First-principles data

alpha-aluminium oxide, La_Al–Hf_Al complex, charge 0, spin 1/2, about C3 symmetry, nucleus: O with 3 Al at 1.80 to 1.94 Å and 1 La at 2.16 Å, 4.05 Å from the atom with the most spin, mean of 3 alike / HSE06 / isotropic ¹⁷O hyperfine coupling a: -2.91 MHz / axial ¹⁷O hyperfine coupling b (A∥ = a + 2b): -0.74 MHz / quadrupole coupling eQVzz/h of ¹⁷O: 3.87 MHz / field-gradient asymmetry η: 0.63 / net spin on the atom (in its Voronoi cell): 0.005 electrons / net p spin on the atom (in its PAW sphere): 0.002 electrons
ZnInGaO4 (R3m), Y on In's site, ordered model, neutral, 1e20 defects/cm³, 300 K, relaxation-time approximation / PBEsol (partly with r2SCAN force constants) + T-matrix and Boltzmann transport (remark: the same calculation in r2SCAN missed its lab check; the real, disordered material conducts heat much less well) / phonon mean free path (below which 50% of the heat is carried): 150 nm
N at the O site near the SiO2-on-Al0.25Ga0.75N polar-face interfaces, 1.2 Å inside the a-SiO2 layer, measured from interface 2 with the N-face (000-1) of Al0.25Ga0.75N, site bonded to 2 Si atoms / HSE06 (remark: one site in one model; this method missed its lab check) / isotropic N-14 hyperfine coupling of the atom with the most spin (charge state 0): 33.6 MHz
CuAu-I ordered InGaAs2 (P-4m2, no. 115), V_In–S_As complex, ordered phase of the alloy, minimum-energy defect configuration at each q / HSE06 (remark: the spin is unsure; not checked against measurements) / lowest principal value of the elastic dipole (positive if it expands the crystal) (charge 0): -13.7 eV / middle principal value of the elastic dipole (positive if it expands the crystal) (charge 0): -9.1 eV / highest principal value of the elastic dipole (positive if it expands the crystal) (charge 0): -3.0 eV
gas-phase reaction SiF(OCH3)3 + CH3OH → Si(OCH3)4 + HF / PW6B95-D3(BJ)//ωB97X-D3(BJ) (remark: the same calculation in ωB97M-V missed its lab check on activation energies) / activation enthalpy at 298 K (from separated reactants, singlet path): 87.8 kJ/mol
V_As near the interface of coherently strained Al0.25Ga0.75As on GaAs(001), 9.2 Å from interface 1 on the GaAs side, site with 4 Ga neighbors / TASK (remark: one site in one model; shallow levels aren't counted; the defect moves or rebonds away from this site) / stable charge with the Fermi level at the VBM of GaAs: 1 e / stable charge with the Fermi level at the CBM of GaAs: -3 e
m-phase Hf0.75Zr0.25O2 (P21/c) with a germanium content of 6.25% of all cations, 0 GPa, Hf23Zr7Ge2O64 quasirandom supercell, single configuration / r2SCAN (remark: not checked against measurements) / shortest edge of the pseudocubic cell: 5.109 Å / middle edge of the pseudocubic cell: 5.134 Å / longest edge of the pseudocubic cell: 5.336 Å
Cu (Fm-3m), solute Ga on the (100) surface, unreconstructed, with the step along [011], on the vicinal (9 -1 1) surface with terraces 11.4 Å wide, one Ga per 7.6 Å of step, with Ga in place of a step-edge Cu atom / PBEsol (remark: converged only to about 0.04 eV) / change in the work function from the clean surface's: 0.02 eV